{"formula": "substrate-free ZrO2 film 6 cation layers thick, cut parallel to the (001) plane of the monoclinic P21/c crystal", "case": "2x1 cell, bare film, Mg-doped at 1 Zr sites with 1 O vacancy, cell area 54 Å², dopants in the 2nd cation layer", "xc": "r2SCAN on r2SCAN+rVV10 geometries", "remark": "the same calculation in r2SCAN+rVV10 missed its lab check; the doped film is only metastable with the dopants in the middle", "E_seg relative to the middle of the film (negative means favorable) [eV per Mg]": -0.544}